Simulation summary

SevenNet-0 (machine-learned potential) run on ordered In0.25Ga0.75Sb (Pm-3m) (remark: doubtful: the cell and its end members may not have kept one structure) finished: excess enthalpy over a mechanical mixture of Fm-3m InSb and Fm-3m GaSb = 15.52 meV/atom